Simulation summary

AlN₇Sc₆ in R3̄m, no. 166
functional: PET-OMAD-S+D3(BJ) (machine-learned potential)
average volume per atom: 10.5 Å³ per atom

CaCl₄Mg, two-dimensional crystal
functional: PBE
EA: 2.70 eV

CuO in P4₂/mmc, no. 131, -1.2% isotropic strain within the (001) plane
functional: SevenNet-l3i5 (machine-learned potential)
strain energy: 1.785 meV/atom
average in-plane stress (σxx + σyy)/2 (tensile > 0): -2.154 GPa

CZr in F4̄3m, no. 216, with the lattice vectors of SnC
functional: PET-MAD-S 1.6 (machine-learned potential)
incompressibility: 160 GPa
expt.: unstrained CZr (rock salt, Fm-3m): bulk modulus = 223 GPa (single crystal, from measured single-crystal elastic constants)

ScTe in P6₃/mmc, no. 194, uniaxial strain ε = +2% along [0001]
functional: PBEsol
remark: doubtful: the average over energy may be far from the value at the Fermi level itself, and can even change the other way
D(E) averaged from about 0.2 eV below to about 0.2 eV above EF: 0.582 states/eV per atom

L12 NbZn₃
functional: MACE-MPA-0 (machine-learned potential)
polycrystalline P-wave velocity: 6.048 km/s
transverse sound velocity vt of the polycrystalline aggregate: 3.359 km/s
ΘD (elastic): 448.2 K

AlBi₂O₆Ru in P4/mmm, no. 123, with the lattice vectors of Bi₂RuFeO₆
functional: PBE
calculated band gap: 0.00 eV

AsFeSb in Pmn2₁, no. 31
functional: PBE
largest Fe–ligand distance in the first coordination shell: 2.587 Å

LaLuO₃ in P3m1, no. 156, uniaxial strain ε = +0.8% along [0001]
functional: SevenNet-l3i5+D3(BJ) (machine-learned potential)
strain energy: 0.314 meV/atom
σ (uniaxial, tension positive): 0.877 GPa

Ru2FeSn in Fm-3m
functional: PBE
total magnetic moment per atom: 1.04 μB/atom
expt.: saturation moment per atom = 0.825 μB (Heusler, 77 K, in a field of 7 kOe)

GaN₂Sc in P3m1, no. 156, +1.5% isotropic strain within the (112̄0) plane
functional: PBEsol
calculated band gap: 2.10 eV

CdIn₂Se₂Te₂ in C2, no. 5, uniaxial strain ε = -1.5% along [100]
functional: HSE06
calculated band gap: 1.19 eV

CoFeNi₉Pt in P4mm, no. 99
functional: MACE-MPA-0 (machine-learned potential)
remark: without LO-TO splitting
highest Γ-point phonon frequency: 256 cm-1

FeNiO₃ in R3̄, no. 148
functional: PBE
D(E) averaged from about 0.2 eV below to about 0.2 eV above EF: 0.619 states/eV per atom
maximum atom-resolved spin moment: 1.297 μ_B

NiZn in Pm3̄m, no. 221, with the lattice vectors of AgZn
functional: MACE-MPA-0 (machine-learned potential)
remark: without LO-TO splitting
highest Γ-point phonon frequency: 97 cm-1

AlCTi₂ MAX phase, P = 3 GPa
functional: PBE
ΔV/V: -2.071 %